Calculated properties

* Mn2Fe4CdSn (R-3m): GGA-PBE density of states within about 0.2 eV of the Fermi level 1.285 states/eV per atom, spin polarisation near the Fermi level -41.31 %, largest spin moment on one atom 2.619 μB